[B3LYP-D4/C-PCM] intermediate in the aqueous cleavage of the Si-O bond of Si(SiH3)3-OH (a cluster model of silicon) by HF, 3 further explicit waters, etchant at 1 mol/L, associative path; at this point: adduct: Si-O distance (bond to the leaving group) = 1.873 Å, Si-F distance (new bond) = 1.848 Å, angle between the new bond and the bond to the leaving group = 177 degrees
[r2SCAN+rVV10] perovskite-structured SrHfO3 with 1 vacancy on the Hf sublattice and 2 on the O sublattice per 8 f.u., minimum-energy configuration among those sampled, fully optimized, P1 symmetry, a ≤ b ≤ c in pseudocubic notation (remark: not checked against measurements): lattice constant a = 4.047 Å, lattice constant b = 4.052 Å, lattice constant c = 4.120 Å, volume per formula unit = 67.54 Å³, mean bond angle at the anions that join octahedra = 157.9 degrees, largest deviation of a cell angle from 90° = 1.2 degrees
[optB88-vdW//rev-vdW-DF2] reaction Ru(chd)(CO)3* + O* → Ru(cyclo[CH2CHCHCHCHCH])(CO)3* + OH* on Ru(0001) precovered with 5.0 O per nm², 1.59 nm² cell, chd: 1,3-cyclohexadiene (remark: the same calculation in rev-vdW-DF2 missed its lab check on clean surfaces' barriers; the clean surface's cell may differ in width): energy of the transition state less that on the clean surface, both relative to the gas = 0.85 eV
[r²SCAN] low-density amorphous InGaZnO4 (4.75 g/cm³), O atom (bonded to 1 Ga and 2 Zn; 3.62 Å from the defect) at an O vacancy (charge +2; the missing O was bonded to 2 Ga and 1 Zn; nearest metals Ga at 2.5 Å, Ga at 2.9 Å, Zn at 3.0 Å, Ga at 3.6 Å and In at 3.8 Å) (remark: not checked against measurements; a learned potential made the glass; without the cell's charged background, about 0.2 eV higher per unit of positive charge; with the core hole its sign may differ): initial-state O 1s binding-energy shift (relative to its element's mean in the defect-free film) = -0.37 eV, initial-state O 1s binding-energy shift (relative to the same atom without the defect) = 0.42 eV
[r2SCAN on HSE06 geometries] monoclinic Ga2O3, vacant O site neighboring N at the O position, charge 0, spin 1/2, on the O site with 3 Ga at a mean 1.91 Å and the O site with 4 Ga at a mean 2.01 Å, about Cs symmetry, nucleus: O with 3 Ga at 1.84 to 1.96 Å, 3.52 Å from the atom with the most spin, mean of 2 alike (remark: this charge is never the stable one): quadrupole coupling eQVzz/h of ¹⁷O = 5.78 MHz, net spin on the atom (in its Voronoi cell) = 0.014 electrons
[r2SCAN-D4//ωB97X-D3(BJ)] Cl atom elimination from MgFCl upon gas-phase electron capture to leave the MgF⁻ anion (remark: not checked against measurements): thermochemical threshold energy at 0 K = 3.46 eV
[r²SCAN] amorphous mixed oxide of indium, gallium and zinc in the atomic proportions 10:1:1, O atom (bonded to 3 In and 1 Ga at 2.04 to 2.30 Å), sample 3, generated by quenching, no defect introduced (remark: such values missed their lab check; a learned potential made the glass): quadrupole coupling C_Q of ¹⁷O = 0.57 MHz, field-gradient asymmetry η = 0.59
[ωB97M-V//ωB97X-D3(BJ)] the gas-phase oxidative addition Rh(MeCp) + NH3 → RhH(MeCp)(NH2) (remark: this method missed its lab check on transition metals' reaction enthalpies): reaction enthalpy at 298 K = -109.2 kJ/mol, Gibbs energy of reaction at 100 °C and 1 bar = -48.0 kJ/mol, Gibbs energy of reaction at 200 °C and 1 bar = -31.5 kJ/mol, Gibbs energy of reaction at 300 °C and 1 bar = -15.1 kJ/mol, Gibbs energy of reaction at 400 °C and 1 bar = 1.1 kJ/mol
[rev-vdW-DF2] SiOC(CH3)(CHC(CH3)(O)) adsorbate on Rh(211): shortest bond from adsorbate C to surface Rh = 2.14 Å, shortest bond from adsorbate O to surface Rh = 2.04 Å, shortest bond from adsorbate Si to surface Rh = 2.35 Å, longest C-C bond length within the adsorbate = 1.52 Å, longest C-O bond length within the adsorbate = 1.43 Å, O-Si bond length within the adsorbate = 1.68 Å
[HSE] w-Al0.67Sc0.33N:In with In at 4.17% of cation sites, σ = 0, single SQS configuration, Al30Sc16In2N48 (remark: not checked against measurements): lattice constant a = 3.278 Å, lattice constant c = 5.031 Å
[r²SCAN] wurtzite ZnO with Mg on 66.7% of the cation sites, (0001) film at 0% biaxial strain, one quasi-random Mg32Zn16O48 cell, uniform polarization reversal through the layered hexagonal structure: spontaneous polarization (half the charge switched along c) = 78.4 μC/cm²
[transition-state theory on PBE0-D3(BJ)] the gas-phase reaction Sr(iPr-amd)2 + H2O → Sr(OH)(iPr-amd) + HiPr-amd, iPr-amd: N,N'-diisopropylacetamidinato (remark: not checked against measurements; the saddle lies below the separated products; the reactants first form a complex; the barrier from the reactants' complex may be much higher): log10 of the rate per molecule in s⁻¹ under 100 Pa of the co-reactant (200 °C) = 5.6, log10 of the rate per molecule in s⁻¹ under 100 Pa of the co-reactant (300 °C) = 6.3, log10 of the rate per molecule in s⁻¹ under 100 Pa of the co-reactant (400 °C) = 6.8
[ωB97M-V//ωB97X-D3(BJ)] gaseous CHF2I, name: difluoroiodomethane: vertical ionization energy = 10.10 eV, adiabatic ionization energy = 9.84 eV
[LAK on r2SCAN geometries] Ga-doped 3C-SiC (F-43m, 4.5×10²⁰ cm⁻³, 0.926% of Si sites substituted), neutral dopants on a regular lattice, r2SCAN cell of the dopant-free crystal, SOC off (remark: the same calculation in HSE06 missed its lab check): calculated change in the band gap on doping (between the host-like band edges) = -0.047 eV
[r²SCAN] amorphous mixed oxide of indium, gallium and zinc in the atomic proportions 3:1:1, In atom (bonded to 6 O at 2.12 to 2.27 Å), sample 2, generated by quenching, no defect introduced (remark: such values missed their lab check, which had only other elements; a learned potential made the glass): quadrupole coupling C_Q of ¹¹⁵In = -128 MHz, field-gradient asymmetry η = 0.31
[rev-vdW-DF2//r2SCAN+rVV10] pristine Mo(110) surface, reaction Hf(NMe2)4 → Hf(NMe2)3* + NMe2* (dissociative adsorption), surface supercell of 1.12 nm² (remark: not checked against measurements): adsorption energy before reaction (negative if bound) = -3.24 eV, reaction energy (from the separated reactants to the product) = -3.37 eV
[transition-state theory with Eckart tunneling on PBE0-D3(BJ)//ωB97X-D3(BJ)] gas-phase abstraction Ir(MeCp)(chd) + O → Ir(cyclo[C(CH2)CHCHCHCH])(chd) + OH, chd: 1,3-cyclohexadiene (remark: not checked against measurements; a lower saddle may exist): log10 of the rate constant in cm³ molecule⁻¹ s⁻¹ (100 °C, high-pressure limit) = -10.4, log10 of the rate constant in cm³ molecule⁻¹ s⁻¹ (200 °C, high-pressure limit) = -10.8, log10 of the rate constant in cm³ molecule⁻¹ s⁻¹ (300 °C, high-pressure limit) = -11.0, log10 of the rate constant in cm³ molecule⁻¹ s⁻¹ (400 °C, high-pressure limit) = -11.2
[PBE0-D3(BJ)] gaseous WCl3(NMe2)3: dipole moment = 4.94 D, HOMO energy = -6.78 eV, calculated HOMO-LUMO gap = 3.81 eV, zero-point energy = 660.0 kJ/mol, standard entropy at 298 K = 605 J/(mol K), harmonic wavenumber of the strongest infrared band = 3016 cm-1
[HSE06 on r2SCAN geometries] hexagonal SiC (space group P63mc), sodium interstitial at the 30-degree C-core basal-plane Shockley partial, 4H polytype, Burgers vector 1/3⟨1-100⟩, line along ⟨11-20⟩, glide plane (0001), core structure: glide set, with its core atoms paired along the line, one defect per 12.3 Å of line (remark: not checked against measurements): most stable charge state (at the core, Fermi level at mid-gap) = 1 e, most stable charge state (in the bulk, Fermi level at mid-gap) = 1 e, transition level above the bulk valence band (+1/-1, at the core) = 2.28 eV
[r²SCAN] alpha-Ti (space group P63/mmc), vacancy neighboring a substitutional Re impurity, in the most stable geometry along its diffusion pathway (remark: a rival form or path lies close; the same calculation in PBEsol missed its lab check): relaxation volume = -11.8 Å³
[GGA-PBEsol] a single Co adatom on bare GaAs(110) (remark: the same calculation in r2SCAN+rVV10 missed its lab check on barriers; it lies within the top layers, so is no ordinary adatom; assumes that the spin changes freely along the path): hopping diffusion barrier in the easiest direction = 0.670 eV, hopping diffusion barrier in the second easiest direction = 2.026 eV
[G0W0 from r2SCAN + r2SCAN+rVV10 relaxation energies] wurtzite CdS, interstitial Al atom (remark: a lower state may be missing; the guest may have taken a host atom's site; a charge may not be stable; not converged with the cell's size; not checked against measurements): transition level above valence band (+2/+1) = 1.91 eV
[PBE0-D3(BJ) on r2SCAN+rVV10 geometries] vitreous SrTiO3, reaction Ti-O + H2O → Ti-OH + H-O of one molecule with one Ti-O bond, mean value for 3 representative bonds (remark: barely checked against measurements; a learned potential made the glass; probably about 0.2 eV too low, to judge by coupled cluster on molecules; the search is unsure in glasses with a metal; at some sites the attacked bond doesn't fully break; at some sites a higher saddle may lie on the way): transition-state energy (relative to the free gas and the empty glass) = 0.63 eV
[PBEsol ΔSCF on r2SCAN+rVV10 geometries] bare W(110) surface, surface W atom (bonded to H and 10 W, and to S of the adsorbate; 0.1 Å above the adsorbate-free surface's top heavy atom) beside reacted HexSH (split into C6H13S (on W) and H (on W)), adsorption density 0.88 nm⁻² (remark: its lab check passed, but had no case like this; other products may be lower): core-level W 4f7/2 binding energy (from the Fermi level, calibrated to one measured line) = 31.31 eV, core-level W 4f7/2 binding-energy shift (relative to the substrate's own line) = -0.08 eV
[r2SCAN ΔSCF on r2SCAN+rVV10 geometries] monoclinic ZrO2(-111) hydroxylated to 4.5 bridged OH groups/nm², O atom (bonded to Ru, and to Zr of the surface; one of 2 alike) of intact adsorbed RuO4, adsorption density 0.75 nm⁻² (remark: not checked against measurements; a bond of the surface opens; less sure, as electrons probably drifted into a level that the hole pulls down): core-level O 1s binding-energy shift (relative to O bonded to Ru in gaseous RuO4) = -4.01 eV, final-state (screening) part of the O 1s shift (relative to O bonded to Ru in gaseous RuO4) = -2.17 eV
[r2SCAN+rVV10//rev-vdW-DF2] IrF3 on the Si-terminated IrSi(011) surface (axes b < a < c) (remark: the same calculation in rev-vdW-DF2 missed its lab check; some starts fell apart, so it may be short-lived): adsorption energy (negative if bound) = -5.50 eV, formation energy (against Ir(s), HF(g) and H2(g)) = -0.02 eV
[PBEsol on r2SCAN+rVV10 geometries] a free-standing (011) film of 8 cation layers cut from monoclinic (P21/c) HfO2, with 3 HF taken up on each face per 37 Å² cell (remark: not checked against measurements): surface energy (mean of both faces, relative to the crystal and free HF at 0 K) = -0.86 J/m², energy relative to the bulk monoclinic (P21/c) phase and free HF at 0 K = -250.7 meV per cation, energy change from the bare film (per HF taken up, negative if favorable) = -1.936 eV
[r2SCAN+rVV10] individual copper atom adsorbed on the (110) surface of tantalum under an equibiaxial compressive strain of 1.5% (remark: this method missed its lab check on metal adatoms): adsorption energy from the free atom (negative if bound) = -4.125 eV
[r²SCAN] 3C-SiC (F-43m) with P on 3.7% of the C sites (1.8×10²¹ cm⁻³), periodic array of neutral dopants, at the undoped r2SCAN lattice, no spin-orbit coupling (remark: not checked against measurements): band velocity relative to the undoped band's (corrected for the array's band folding, at the Fermi surface) = 0.99, spectral weight kept by the unfolded band (at the Fermi surface) = 96 %, share of the band on P (at the Fermi surface) = 3.7 %, share of the band on the replaced atom before doping (at the Fermi surface) = 1.1 %
[scalar-relativistic PBE0] single gas-phase pair of neutral He and Sc atoms, lowest-energy state found, separate α and β spatial orbitals (remark: unlike r2SCAN's): net number of unpaired spins (0.7 Å apart) = 1
[RPBE + defect scattering theory] cubic intermetallic AuAl2 (space group Fm-3m), interstitial O atom (remark: not checked against measurements; spin-orbit coupling would change it): residual resistivity in the dilute limit = 11.5 μΩ cm per at.%
[B3LYP-D4/C-PCM] first saddle point on the pathway for aqueous-phase Si–N cleavage by HF in a Si(NH2)3–NH2 cluster representing silicon nitride, 3 further explicit waters, etchant at 1 mol/L, associative path; at this point: Si-F forms: Si-N distance (bond to the leaving group) = 1.872 Å, magnitude of the imaginary frequency = 156 cm-1, Si-F distance (forming bond) = 2.308 Å, angle between the forming bond and the bond to the leaving group = 74 degrees